DFT results

Task: estimate the DFT-r2SCAN result for barium thiosilicate (space group P2₁/m).
Answer: volume 27.3 Å³/atom